## Ga2SeS [P2/m, monoclinic], two-dimensional structure, thickness of 2 layers
HISS results
conduction band minimum below the vacuum level: 3.44 eV

## ZnCd3MgTe5(11-20) slab [R3m, rhombohedral], 6.8 Å thin film
LDA results
conduction band minimum below the vacuum level: 3.71 eV